Simulation summary

HfRuRhGe (I-4m2) by r2SCAN → interband ε_2 at 3 eV 23, interband ε_2 at 5 eV 17
LaNiAl11 (C2/m) by r2SCAN → interband ε_2 at 3 eV 15, interband ε_2 at 5 eV 4.9
YPd3Ag2 (Cmmm) by r2SCAN → interband ε_2 at 3 eV 14, interband ε_2 at 5 eV 7.3
TaCoIrZn (F-43m) by r2SCAN → interband ε_2 at 3 eV 21, interband ε_2 at 5 eV 11